First-principles data

r2SCAN+rVV10 gives the reaction Al(CO)* + CO(g) → Al(CO)2* at a top Al atom (originally bonded to 6 F) on 6-fold site of α-AlF$_3$(01-12) (surface unit cell of 1.92 nm²) (remark: not checked against measurements; a state may be metastable) a ligand uptake energy (negative = exothermic) of 1.78 eV.